Computed values

* TiV2Ir (space group Ama2): r2SCAN d ln M/d ln V 11.6, bulk modulus 217 GPa
* monoclinic TlP$_2$IO$_8$ (space group C2/m, no. 12): r2SCAN enthalpy of formation -1.47 eV atom⁻¹
* monoclinic C$_2$H$_9$N$_2$O$_5$PTi (space group P2$_1$/c, no. 14): r2SCAN+U+rVV10 shifted to the HSE06 gap lowest photon energy with direct absorption coefficient α$_{dir}$ ≥ 1 μm⁻¹ 4.96 eV, computed E$_{onset}$ − E$_g$ 0.03 eV, lowest photon energy with direct absorption coefficient α$_{dir}$ ≥ 10 μm⁻¹ 5.01 eV, direct absorption coefficient at 589 nm 0.00 per μm, ideal solar cell efficiency for a 0.5 μm thick absorber with direct absorption only 0.0 %
* trigonal Zr$_8$Sn$_4$CN$_3$ (space group P-3m1, no. 164), Mössbauer signal from 119Sn nuclei: r2SCAN mean isomer shift δ with respect to CaSnO$_3$ or SnO$_2$ 2.03 mm/s
* tetragonal CaPtAgGa$_2$ (space group P4/nmm, no. 129): r2SCAN shear modulus μ 21.0 GPa, elastic modulus (E) 58.3 GPa, ν 0.39, ρ$_{calc}$ 8.16 g/cc, bulk modulus 86.4 GPa, universal anisotropy factor A$_U$ 0.81
* monoclinic SrGeAs$_2$ (space group C2/c, no. 15): r2SCAN+rVV10 ⟨V$_{Bader}$⟩(Sr) 20.4 Å³, ⟨V$_{Bader}$⟩(Ge) 18.7 Å³, ⟨V$_{Bader}$⟩(As) 33.1 Å³
* triclinic LaCrRuO$_6$ (space group P-1, no. 2): r2SCAN+U shifted to the HSE06 gap computed E$_{onset}$ − E$_g$ 0.00 eV, lowest photon energy with direct absorption coefficient α$_{dir}$ ≥ 10 μm⁻¹ 2.27 eV, direct absorption coefficient at 589 nm 0.00 per μm, ideal solar cell efficiency for a 0.5 μm thick absorber with direct absorption only 18.4 %
* hexagonal Cd(OH)Br (space group P6$_3$mc, no. 186): r2SCAN+rVV10 energy separation between the two highest valence bands 0.00 eV
* YPd2Bi (space group Fm-3m): r2SCAN Pd–Bi nearest-neighbor distance 2.98 Å, Y–Pd nearest-neighbor distance 2.98 Å
* double perovskite NaLa$_2$OsO$_6$: r2SCAN elastic stiffness C46 -0.8 GPa
* monoclinic C$_{13}$H$_6$O$_4$S$_5$ (space group Cm, no. 8): r2SCAN+rVV10 elastic stiffness C44 12.6 GPa, elastic stiffness C55 5.1 GPa, elastic stiffness C66 3.7 GPa, elastic stiffness C15 -1.2 GPa, elastic stiffness C25 -1.9 GPa, elastic stiffness C35 6.9 GPa
* hexagonal ZrZnGa (space group P-6m2, no. 187): r2SCAN electronic DOS at the Fermi energy 0.36 per eV per atom
* cubic Tb$_3$SiBr$_3$ (space group I4$_1$32, no. 214): r2SCAN+rVV10 ⟨V$_{Bader}$⟩(Tb) 18.5 Å³, ⟨V$_{Bader}$⟩(Si) 31.2 Å³, ⟨V$_{Bader}$⟩(Br) 34.3 Å³
* NaCaVO4 (space group Cmcm): r2SCAN ⟨V$_{Bader}$⟩(Na) 8.8 Å³, ⟨V$_{Bader}$⟩(Ca) 11.9 Å³, ⟨V$_{Bader}$⟩(V) 7.6 Å³, ⟨V$_{Bader}$⟩(O) 17.1 Å³
* monoclinic Ba$_2$Ni$_2$Ga$_3$ (space group C2/m, no. 12): r2SCAN electric field gradient V$_{zz}$ at Ba -23.6 ×10²¹ V/m², η$_Q$(Ba) 0.50, magnitude of the Ba quadrupole coupling constant 135 MHz, highest-frequency Ba NQR line 70.2 MHz, electric field gradient V$_{zz}$ at Ni 2.59 ×10²¹ V/m², η$_Q$(Ni) 0.93
* Y3SnN (space group Cmcm): r2SCAN mean atoms-in-molecules (AIM) charge on Y 1.39 e, mean atoms-in-molecules (AIM) charge on Sn -2.10 e, mean atoms-in-molecules (AIM) charge on N -2.07 e